First-principles data

According to r2SCAN meta-GGA, Se for Si in the film (site 5, with 6 Ti and 2 Si as neighbours) at a contact of amorphous Ti0.50Si0.50 on Si, wide sample 4 has a V_doped − V_undoped of 4.35 Å³, an energy remaining after the dopant is removed of 0.00042 eV and an unsigned residual change in volume following dopant removal of 0.084 Å³.
According to PET-MAD (a learned potential), atomic oxygen on the V monolayer supported on Zn/Nb(110) at a strain of -2% has an O adatom adsorption energy (1/4 ML) of -7.32 eV, a differential adsorption energy of oxygen on going from 1/4 to 1/2 monolayer of -6.32 eV, an incremental adsorption energy of O from 1/2 to 1 ML coverage of -5.39 eV and an O–surface stretching frequency at 1/4 ML of 478 cm-1.